## KHBr2 in R-3m
PET-OMat-S+D3(BJ) (machine-learned potential) results
single-crystal elastic constant C11: 11.39 GPa
single-crystal elastic constant C12: 9.09 GPa
single-crystal elastic constant C13: 10.40 GPa
single-crystal elastic constant C33: 22.26 GPa
single-crystal elastic constant C44: 0.15 GPa

## Al₄PbBaSe₄Te₄ in C222, No. 21, on the lattice of BaCaAl4Se4Te4
r2SCAN results
nearest-neighbor distance averaged over all atoms: 2.601 Å
average Pb-site bond length (8 nearest neighbors): 3.388 Å

## Zr5MnSb3 in P63/mcm, spins ferromagnetic
MS-B86bl results
near-Fermi-level density of states (DOS, window half-width ≈ 0.4 eV): 0.744 states/eV per atom
spin polarization near the Fermi level: -14.86 %
maximum spin magnetic moment on a single atom: 2.887 Bohr magnetons

## Nb₅C₄N in R3̄m, No. 166
MACE-MPA-0 (machine-learned potential) results
E_form: -0.64 eV/atom

## Gd₂B₃C₂ in Cmmm, No. 65, -0.75% uniaxial strain along [001]
PBEsol results
magnetization M: 2.02 Bohr magnetons per atom

## CoFePI, two-dimensional (2D) nanosheet
rSCAN results
remark: doubtful
near-Fermi-level density of states (DOS, window half-width ≈ 0.2 eV): 0.571 states/eV per atom

## Bi₂Ba₃O₇ in I4/mmm, No. 139
SCAN results
remark: doubtful: it includes the strain energy of another functional's geometry
E_form: -2.15 eV/atom

## InPt₆Sb in P4/mmm, No. 123
r2SCAN results
D_calc: 17.86 g/cm3
nearest-neighbor distance averaged over all atoms: 2.848 Å
lattice parameter a: 4.027 Å
c-axis lattice parameter: 8.069 Å
average Pt-site bond length (12 nearest neighbors): 2.849 Å

## SnZr₂ in P6₃/mmc, No. 194, on the lattice of Ti2Sn
r2SCAN results
Hill shear modulus: 101.3 GPa
Hill-averaged Young's modulus: 265.4 GPa
single-crystal elastic constant C11: 399.3 GPa
single-crystal elastic constant C12: 204.4 GPa
single-crystal elastic constant C13: 114.1 GPa
single-crystal elastic constant C33: 430.7 GPa

## WOBr2I2 in P1
HSE06 results
effective mass of electrons: 0.53 m0

## In₃S₄ in Fd3̄m, No. 227
PBEsol results
near-Fermi-level density of states (DOS, window half-width ≈ 0.4 eV): 0.326 states/eV per atom

## Ru5Ga3 in Cmmm
r2SCAN results
E_form: -0.18 eV/atom

## V₂MoC in Cmcm, No. 63
PET-OMat-S (machine-learned potential) results
V/N: 11.4 Å³ per atom

## PbZn3SSe3 in Pmm2, +1% uniaxial strain along [010]
HSE06 results
lattice parameter a: 4.055 Å
b: 8.942 Å
c-axis lattice parameter: 5.653 Å
D_calc: 5.446 g/cm3
nearest-neighbor distance averaged over all atoms: 2.505 Å
shortest center-to-vertex distance in the Zn coordination polyhedron: 2.402 Å

## Ca6Al2O in Fm-3m, on the lattice of Ca6In2O
r2SCAN results
near-Fermi-level density of states (DOS, window half-width ≈ 0.2 eV): 1.011 states/eV per atom
single-crystal elastic constant C11: 27.50 GPa
single-crystal elastic constant C12: 37.38 GPa
single-crystal elastic constant C44: 34.06 GPa

## elemental tantalum in R3̄m, No. 166
r2SCAN results
near-Fermi-level density of states (DOS, window half-width ≈ 0.2 eV): 1.260 states/eV per atom
average vF: 3.858 10⁵ m/s